First-principles data

At the HSE06 hybrid DFT level, Tc_Si in 4H-silicon carbide in No. 186 (4H polytype, charge +1, spin 1, on the quasi-cubic site of Si, about C3v symmetry, nucleus: C with 4 Si at 1.88 to 1.89 Å, 4.81 Å from the atom with the most spin, mean of 3 alike) shows a smallest-magnitude principal component of the carbon-13 HFC tensor of 0.73 MHz, an intermediate-magnitude principal value of the ¹³C hyperfine tensor of 0.76 MHz, a largest-magnitude principal component of the carbon-13 HFC tensor of 1.83 MHz and a core contribution to A_iso(¹³C) of -0.19 MHz.
According to HSE06 hybrid DFT, S_C-S_C in diamond (carbon) (charge -1, spin 1/2, about Cs symmetry, nucleus: C with 4 C at 1.54 to 1.56 Å, 3.97 Å from the atom with the most spin) has a smallest-magnitude principal component of the carbon-13 HFC tensor of 19.5 MHz, an intermediate-magnitude principal value of the ¹³C hyperfine tensor of 19.6 MHz, a largest-magnitude principal component of the carbon-13 HFC tensor of 25.1 MHz and a core contribution to A_iso(¹³C) of -1.59 MHz.